Computed values

Formula  System  Theory  Remark  Infrared intensity (per cell, field normal to the surface) [km/mol]
α-cristobalite SiO2(101) surface with 4.9 single silanol groups per nm²  band of the Si-O stretch of OH bonded to Si (mixed with the motion of the slab's own bonds; the highest in wavenumber of 3 such; one mode per cell) at the reacting site after the step O-H* + Si(nPr)(OMe)3 → O-Si(OMe)3* + C3H8, lateral cell size 1.6 nm²  rev-vdW-DF2  not checked against measurements; the product may have lower forms  12